Task: estimate the LAK on r2SCAN geometries result for an O atom (bonded to 1 In, 1 Ga and 1 Zn; 3.25 Å from the defect) at interstitial H (charge -1; as a hydroxyl; nearest metals Ga at 2.6 Å, In at 2.7 Å, In at 2.7 Å, In at 2.9 Å and Zn at 3.0 Å) in amorphous InGaZnO4 of low density (5.24 g/cm³) (remark: such values missed their lab check; a learned potential made the glass; metals trap two of the electrons, and in HSE06 such forms are almost never as stable as charge +1; includes a lasting rearrangement of the glass).
Answer: quadrupole coupling C_Q of ¹⁷O 4.60 MHz